Calculated properties

A C–Zn defect pair (C_Si–Zn_Si) in elemental silicon (Si) (charge 0, spin 1, about C3v symmetry, nucleus: Si with 4 Si at 2.35 to 2.37 Å, 2.35 Å from the atom with the most spin, mean of 3 alike) was studied in r2SCAN on HSE06 geometries, where its net spin on the atom (in its Voronoi cell) equals 0.007 electrons.